Crystal & Symmetry & Case & Functional & Result \\
\hline
MgZn$_7$SSe$_7$ & P3m1, No. 156 & - & LDA & hole effective mass m$_h$* harmonically averaged over directions 0.296 m_0 \\
Al$_4$PAs$_2$Sb & Pmm2, No. 25 & - & r²SCAN & hole effective mass m$_h$* harmonically averaged over directions 0.352 m_0 \\
Ti$_5$Pd & Cmmm, No. 65 & +3% uniaxial strain along [100], other dimensions held & LDA (VWN) & electronic density of states near the Fermi level (within about 0.2 eV) 1.548 states/eV per atom \\
CuAgB$_2$S$_2$Se$_2$ & C2, No. 5 & -0.8% biaxial strain in the (010) plane & PBEsol & total (electronic + ionic) dielectric constant 10.7 \\
HfPdCuSn & F$\bar{4}$3m, No. 216 & - & r2SCAN+SOC & average volume per atom 16.9 Å3/atom \\
Cd3SnTe4 & I-42m & on the lattice of Zn3SnTe4 & B1WC & calculated lowest direct bandgap 1.728 eV \\
ZnAl2SnAs4 & I-42m & - & PBEsol & K$_0$ 67 GPa \\
ordered In$_{0.5}$Al$_{0.5}$ & C2/m, No. 12 & - & r²SCAN & electronic density of states near the Fermi level (within about 0.2 eV) 0.403 states/eV per atom; average band velocity magnitude at E$_F$ 14.47 10⁵ m/s; unscreened plasma energy averaged over polarisation directions 11.78 eV; product of resistivity and electron mean free path, averaged over directions 6.048 10⁻¹⁶ Ω m² \\